bare Ru(0001) surface, reaction C2H5S2* → C2H4 + HS* + S* at a full inhibitor layer of 1,2-ethanedithiol (bound by ethanedithiol → C2H5S2* + ½ H2; 3.2 per nm²), simulation cell cross-section 1.57 nm²
functional: r2SCAN+rVV10
S-C distance at the transition state (a bond that the reaction breaks): 2.14 Å
lower bound on the transition state's imaginary frequency: 342 cm-1
zero-point correction to the activation barrier: -0.07 eV